With r2SCAN, we obtain for monoclinic Mg6S5Se in C2/m (remark: doubtful) an electron effective mass of 0.34 mₑ.